DFT results

1. amorphous InGaZnO4 of low density (5.24 g/cm³), O atom (bonded to 2 In, 1 Ga and 1 Zn; to 1 In, 1 Ga and 1 Zn without the defect; 2.86 Å from the defect) at an O vacancy holding two H (charge 0; as two H on metals; the missing O was bonded to 2 Ga and 1 Zn; nearest metals Ga at 1.7 Å, Ga at 1.9 Å, Zn at 3.4 Å, In at 3.9 Å and Ga at 4.1 Å): r2SCAN meta-GGA (remark: such values missed their lab check; a learned potential made the glass) electric quadrupole coupling constant C_Q of the O-17 nucleus 3.41 MHz, quadrupolar asymmetry parameter ηQ 0.46
2. amorphous In-Ga-Zn-O (In:Ga:Zn = 3:1:2), O atom (bonded to 3 In; 3.11 Å from the defect) at interstitial H (charge -1; as a hydroxyl; nearest metals In at 2.6 Å, In at 2.7 Å, In at 3.0 Å, In at 3.0 Å and In at 3.1 Å): r2SCAN meta-GGA (remark: such values missed their lab check; a learned potential made the glass; the structure isn't a minimum in HSE06; it may ionize in a larger cell; metals trap two of the electrons, and in HSE06 such forms are almost never as stable as charge +1; includes a lasting rearrangement of the glass) electric quadrupole coupling constant C_Q of the O-17 nucleus -5.77 MHz, quadrupolar asymmetry parameter ηQ 0.87
3. amorphous In-Ga-Zn-O (In:Ga:Zn = 10:1:1), O atom (bonded to 3 In at 2.06 to 2.18 Å) (the lower in coupling of 2 such), undefected host, quenched structure no. 1: HSE06 on r2SCAN geometries (remark: such values missed their lab check; a learned potential made the glass) electric quadrupole coupling constant C_Q of the O-17 nucleus -4.23 MHz
4. amorphous In-Ga-Zn-O (In:Ga:Zn = 1:2:1), O atom (bonded to 3 In and 1 Ga; 3.91 Å from the defect) at interstitial H (charge -1; as a hydroxyl; nearest metals Ga at 2.4 Å, In at 2.5 Å, Ga at 3.0 Å, In at 3.3 Å and Ga at 3.3 Å): HSE06 on r2SCAN geometries (remark: such values missed their lab check; a learned potential made the glass; metals trap two of the electrons, and in HSE06 such forms are almost never as stable as charge +1; includes a lasting rearrangement of the glass) electric quadrupole coupling constant C_Q of the O-17 nucleus 4.05 MHz
5. amorphous InZnO_x (In/Zn = 1/3), O atom (bonded to 4 Zn; 3.57 Å from the defect) at an O vacancy (charge +2; the missing O was bonded to 4 Zn; nearest metals Zn at 2.4 Å, Zn at 2.5 Å, Zn at 2.6 Å, Zn at 2.6 Å and Zn at 3.3 Å): r2SCAN meta-GGA (remark: such values missed their lab check; a learned potential made the glass; includes a lasting rearrangement of the glass) electric quadrupole coupling constant C_Q of the O-17 nucleus -1.88 MHz, quadrupolar asymmetry parameter ηQ 0.83
6. amorphous In-Ga-Zn-O (In:Ga:Zn = 1:3:6), O atom (bonded to 1 Ga and 3 Zn; 2.89 Å from the defect) at an O vacancy holding two H (charge +2; as one H on metal and a hydroxyl; the missing O was bonded to 1 In, 1 Ga and 1 Zn; nearest metals Ga at 2.1 Å, Zn at 2.5 Å, In at 2.7 Å, Zn at 3.3 Å and Ga at 3.5 Å): LAK on r2SCAN geometries (remark: such values missed their lab check; a learned potential made the glass) electric quadrupole coupling constant C_Q of the O-17 nucleus -1.39 MHz
7. amorphous In-Ga-Zn-O (In:Ga:Zn = 4:2:3), O atom (of a hydroxyl; neighbours Ga at 1.90 Å (which has 5 O), Zn at 1.96 Å (4 O); H at 0.981 Å; 0.98 Å from the defect) at interstitial H (charge -1; as a hydroxyl; nearest metals Zn at 2.4 Å, Ga at 2.5 Å, Zn at 3.0 Å, In at 3.2 Å and Ga at 3.3 Å): HSE06 on r2SCAN geometries (remark: such values missed their lab check; a learned potential made the glass; it may ionize in a larger cell; metals trap two of the electrons, and in HSE06 such forms are almost never as stable as charge +1; includes a lasting rearrangement of the glass) electric quadrupole coupling constant C_Q of the O-17 nucleus 7.27 MHz, quadrupolar asymmetry parameter ηQ 0.71
8. amorphous In-Ga-Zn oxide (In:Ga:Zn = 1:3:2), O atom (bonded to 2 In, 1 Ga and 1 Zn; 3.86 Å from the defect) at an O vacancy (charge 0; the missing O was bonded to 1 In, 1 Ga and 1 Zn; nearest metals Zn at 1.7 Å, In at 2.0 Å, Ga at 2.6 Å, Zn at 3.2 Å and Ga at 3.6 Å): LAK on r2SCAN geometries (remark: such values missed their lab check; a learned potential made the glass) electric quadrupole coupling constant C_Q of the O-17 nucleus -3.73 MHz
9. amorphous In-Ga-Zn-O (In:Ga:Zn = 1:1:4), O atom (bonded to 1 Ga and 3 Zn; 3.20 Å from the defect) at an O vacancy holding two H (charge +2; as one H on metal and a hydroxyl; the missing O was bonded to 2 Ga and 1 Zn; nearest metals Ga at 1.8 Å, Zn at 1.9 Å, Ga at 2.0 Å, Ga at 3.2 Å and Ga at 3.4 Å): LAK on r2SCAN geometries (remark: such values missed their lab check; a learned potential made the glass) electric quadrupole coupling constant C_Q of the O-17 nucleus -2.00 MHz
10. amorphous Ga2O3, O atom (bonded to 3 Ga; 2.86 Å from the defect) at an O vacancy (charge 0; the missing O was bonded to 3 Ga; nearest metals Ga at 1.5 Å, Ga at 1.7 Å, Ga at 2.2 Å, Ga at 3.3 Å and Ga at 3.5 Å): r2SCAN meta-GGA (remark: such values missed their lab check; a learned potential made the glass) electric quadrupole coupling constant C_Q of the O-17 nucleus 5.18 MHz, quadrupolar asymmetry parameter ηQ 0.40
11. amorphous GaZnO_x (Ga/Zn = 5/1), O atom (bonded to 3 Ga at 1.81 to 1.96 Å), undefected host, quenched structure no. 1: HSE06 on r2SCAN geometries (remark: such values missed their lab check; a learned potential made the glass; the sign means little, as η is near 1) electric quadrupole coupling constant C_Q of the O-17 nucleus 5.27 MHz
12. amorphous InGaO_x (In/Ga = 3/1), O atom (bonded to 2 In and 2 Ga at 1.89 to 2.45 Å), undefected host, quenched structure no. 1: HSE06 on r2SCAN geometries (remark: such values missed their lab check; a learned potential made the glass) electric quadrupole coupling constant C_Q of the O-17 nucleus 3.19 MHz